Simulation summary

1. ZnCuIrSr (R3m, No. 160): mBEEF density of states N(E) averaged over approximately E_F ± 0.2 eV 0.418 states/eV per atom, average electron speed at the Fermi level 5.029 10⁵ m/s
2. Sn4Se3S (Cm): r²SCAN maximum phonon frequency at Γ (simulation cell) 273.6 cm⁻¹, mixing enthalpy with respect to I4/m SnS and I4/m SnSe 2.931 meV/atom